| formula | symmetry | system | method | remark | D(E) averaged from about 0.4 eV below to about 0.4 eV above EF [states/eV per atom] |
|---|---|---|---|---|---|
| AlGa2Hf2 | Fdd2 | - | v2-sregTM | - | 0.487 |
| Ir8Mg5Nb2Pb | P4/mmm | far pair | PBEsol | doubtful: the average over energy may be far from the value at the Fermi level itself, and can even change the other way | 0.410 |
| Sb2AsTeSe | C2/m | - | vdW-DF2 | - | 0.188 |
| NbS8Se2Sn4 | P-3m1 | Bi_{Sn} (next to 3 S and 3 Se), 1 in 16 | r²SCAN+D3(BJ) | - | 0.200 |